formula	symmetry	method	polycrystalline shear wave velocity [km/s]	Debye temperature from elastic constants [K]
Hf4Fe2PdPtSb4	#82	PET-OMat-S (machine-learned potential)	2.468	301.6
Y4AsP2Sb	#65	PET-MAD-S 1.6 (machine-learned potential)	3.159	355.6
RuNi8	#139	DFT-r2SCAN	3.340	499.0
Ag2Ge4As5P	#1	SevenNet-0 (machine-learned potential)	1.431	167.1
HfFeNi4	#160	PET-OMat-S (machine-learned potential)	2.740	392.1
Cs2RbK2LiBi2	#160	MACE-MPA-0 (machine-learned potential)	1.160	109.5
CuAlSSe	#9	DFT-PBEsol	2.769	342.7
Sr4Mg4GaSiSn2	#6	PET-OMAD-S (machine-learned potential)	2.454	267.3